r²SCAN gives the magnesium–vacancy complex (Mg$_\text{Ga}$–V$_\text{N}$) in gallium(III) nitride (defect charge of +2) a N Bader charge (mean of 3 atoms, 2.4 Å from defect centre) of -1.74 e, a Ga Bader charge (mean of 2 atoms, 2.9 Å from defect centre) of 1.47 e, a Q_Ga (Bader, single atom at r = 3.0 Å from the defect centre) of 1.50 e, a Ga Bader charge (mean of 2 atoms, 3.3 Å from defect centre) of 1.63 e, a N Bader charge (mean of 3 atoms, 3.4 Å from defect centre) of -1.59 e and a Ga Bader charge (mean of 2 atoms, 3.7 Å from defect centre) of 1.62 e.